ordered ZnS0.5Se0.5 (P3m1), -1% biaxial strain in the (0001) plane by LDA => volume 20.3 Å³/atom
cubic molybdenum monocarbide by MACE-MPA-0 (machine-learned potential) => volume 10.3 Å³/atom